Calculated properties

| crystal | space group | system | theory | remark | isotropic ⁶⁹Ga hyperfine coupling a [MHz] | axial ⁶⁹Ga hyperfine coupling b (A∥ = a + 2b) [MHz] |
|---|---|---|---|---|---|---|
| wurtzite GaN | P6_3mc | complex formed by gallium-site tin and gallium-site lithium, charge 0, spin 1/2, about C1 symmetry, nucleus: Ga with 4 N at 1.92 to 1.95 Å, 1.95 Å from the atom with the most spin | r2SCAN on HSE06 geometries | the isotropic part lacks core polarization; in a test radical the isotropic part was over 25% off the all-electron value | -96.1 | 2.28 |
| β-Ga2O3 | - | complex formed by gallium-site silicon and gallium-site lithium, charge +1, spin 1, on the Ga site with 4 O at a mean 1.84 Å and the Ga site with 4 O at a mean 1.84 Å, about C1 symmetry, nucleus: Ga with 4 O at 1.82 to 1.90 Å, 3.52 Å from the atom with the most spin | PBEsol on HSE06 geometries | the isotropic part lacks core polarization | -36.3 | 0.72 |